DFT results

## Ag$_{2}$AuCuIn$_{12}$ (No. 25)
DFT (PBEsol) results
density of states within about 0.4 eV of the Fermi level: 0.348 states/eV per atom

## CoS2 (Pa-3), at 4.5 GPa
DFT (PBEsol) results
density of states within about 0.4 eV of the Fermi level: 0.738 states/eV per atom

## HfZr2TiSi8 (Cm)
r2SCAN+rVV10 results
density of states within about 0.4 eV of the Fermi level: 0.236 states/eV per atom

## Y5Si3 (P63/mcm), -1.5% uniaxial strain along [0001]
DFT (r2SCAN) results
density of states within about 0.4 eV of the Fermi level: 0.562 states/eV per atom
energy relative to the unstrained cell: 1.991 meV/atom
uniaxial stress, positive in tension: -1.773 GPa

## Mo$_{2}$NbO$_{10}$V (No. 99), +2.4% [001]/[100] shear strain
DFT (PBE) results
density of states within about 0.4 eV of the Fermi level: 0.250 states/eV per atom
spin polarisation near the Fermi level: -10.11 %
largest spin moment on one atom: 0.544 μB
energy relative to the unstrained cell: 0.543 meV/atom
shear stress: 0.478 GPa

## HfMn$_{2}$O$_{9}$Sr$_{3}$ (No. 123)
DFT (PBEsol) results
remark: not the ground state
density of states within about 0.4 eV of the Fermi level: 0.363 states/eV per atom
spin polarisation near the Fermi level: 74.82 %
largest spin moment on one atom: 2.660 μB

## ordered TaMoSe$_{0.5}$Te$_{3.5}$ (No. 6), under biaxial strain of +0.75% in the (001) plane
r2SCAN+SOC results
density of states within about 0.4 eV of the Fermi level: 0.419 states/eV per atom

## HfTiN2 (C2/m)
DFT (PBE) results
density of states within about 0.4 eV of the Fermi level: 0.405 states/eV per atom

## HfO$_{8}$V$_{3}$ (No. 71)
DFT (PBE) results
density of states within about 0.4 eV of the Fermi level: 0.482 states/eV per atom
spin polarisation near the Fermi level: 95.08 %

## Ti6C5 (C2/m), on the lattice of Hf6C5
rSCAN results
density of states within about 0.4 eV of the Fermi level: 0.457 states/eV per atom

## AgAs$_{2}$ (No. 205)
DFT-LDA results
density of states within about 0.4 eV of the Fermi level: 0.470 states/eV per atom

## MoNbS$_{8}$W$_{2}$ (No. 156), under 4 GPa
PBE+D3(BJ) results
remark: doubtful
density of states within about 0.4 eV of the Fermi level: 0.185 states/eV per atom